DFT results

With r2SCAN+rVV10, we obtain for monoclinic TlAuPaTe3 (space group P21/m) an electron density of states mass of 5.9 m_e, an effective density of conduction states at 300 K of 3.6e+20 per cm³, a distance to the next conduction band of its spin of 0.00 eV, a hole mass of 31 m_e, a hole density of states mass of 15 m_e and an effective density of valence states at 300 K of 1.4e+21 per cm³.
With r2SCAN+rVV10, we obtain for monoclinic CsTlMgBr4 (space group P21/m) an electron density of states mass of 1.5 m_e, an effective density of conduction states at 300 K of 4.6e+19 per cm³, a distance to the next conduction band of 0.14 eV, a hole mass of 1.4 m_e, a hole density of states mass of 1.8 m_e and an effective density of valence states at 300 K of 6e+19 per cm³.
Calculations on CaHf(AsO4)2 (space group I-4m2) with r2SCAN yield an electron density of states mass of 0.46 m_e, an effective density of conduction states at 300 K of 7.8e+18 per cm³, a distance to the next conduction band of 1.40 eV, a hole mass of 3.5 m_e, a hole density of states mass of 5.2 m_e and an effective density of valence states at 300 K of 2.9e+20 per cm³.
With r2SCAN+rVV10, we obtain for PbGaBrCl2 (space group P21/m) an electron density of states mass of 0.64 m_e, an effective density of conduction states at 300 K of 1.3e+19 per cm³, a distance to the next conduction band of 0.33 eV, a hole mass of 2.5 m_e, a hole density of states mass of 3.4 m_e and an effective density of valence states at 300 K of 1.6e+20 per cm³.
With r2SCAN, we obtain for monoclinic NaGeNbO5 (space group C2/c) an electron density of states mass of 1.0 m_e, an effective density of conduction states at 300 K of 2.6e+19 per cm³, a distance to the next conduction band of 0.34 eV, a hole mass of 5.6 m_e, a hole density of states mass of 9.3 m_e and an effective density of valence states at 300 K of 7.1e+20 per cm³.
With r2SCAN+rVV10, we obtain for monoclinic RbLiMgSe2 (space group C2/m) an electron density of states mass of 0.28 m_e, an effective density of conduction states at 300 K of 3.8e+18 per cm³, a distance to the next conduction band of 1.27 eV, a hole mass of 1.9 m_e, a hole density of states mass of 5.0 m_e and an effective density of valence states at 300 K of 2.8e+20 per cm³.
With r2SCAN, we obtain for BaZnOSe (space group P3m1) an electron density of states mass of 0.24 m_e, an effective density of conduction states at 300 K of 3e+18 per cm³, a distance to the next conduction band of 1.90 eV, a hole mass of 0.80 m_e, a hole density of states mass of 1.8 m_e and an effective density of valence states at 300 K of 5.9e+19 per cm³.
With r2SCAN, we obtain for rhombohedral CdRuF6 (space group R-3) an electron density of states mass of 7.4 m_e, an effective density of conduction states at 300 K of 5.1e+20 per cm³, a distance to the next conduction band of its spin of 0.02 eV, a distance to the conduction bottom of the other spin of 1.44 eV, a hole mass of 9.5 m_e and a hole density of states mass of 6.6 m_e.
With r2SCAN+rVV10, we obtain for CuH8C10O4F6 (space group P-1) an electron density of states mass of 19 m_e, an effective density of conduction states at 300 K of 2.1e+21 per cm³, a distance to the next conduction band of its spin of 0.88 eV, a distance to the conduction bottom of the other spin of 0.87 eV, a hole mass of 47 m_e and a hole density of states mass of 14 m_e.
With r2SCAN, we obtain for rhombohedral KTlO2 (space group R-3m) an electron density of states mass of 0.33 m_e, an effective density of conduction states at 300 K of 4.7e+18 per cm³, a distance to the next conduction band of 4.41 eV, a hole mass of 2.0 m_e, a hole density of states mass of 7.4 m_e and an effective density of valence states at 300 K of 5e+20 per cm³.
With r2SCAN+U, we obtain for triclinic MgMnF5 (space group P-1) an electron density of states mass of 3.1 m_e, an effective density of conduction states at 300 K of 1.4e+20 per cm³, a distance to the next conduction band of its spin of 2.61 eV, a distance to the conduction bottom of the other spin of 0.59 eV, a hole mass of 8.9 m_e and a hole density of states mass of 5.7 m_e.
Calculations on rhombohedral SrGa2P2 (space group R-3m) with r2SCAN yield an electron density of states mass of 1.3 m_e, an effective density of conduction states at 300 K of 3.8e+19 per cm³, a distance to the next conduction band of 0.73 eV, a hole mass of 0.17 m_e, a hole density of states mass of 0.20 m_e and an effective density of valence states at 300 K of 2.3e+18 per cm³.